Computed values

compound; symmetry; case; functional; result
FeCo3; P4/mmm; +1% biaxial strain in the (001) plane; rev-vdW-DF2; net magnetic moment μ 1.80 μ_B/atom
orthorhombic CuGeO2; Cmc2_1, orthorhombic; -; PBE; volume 12.3 Å3/atom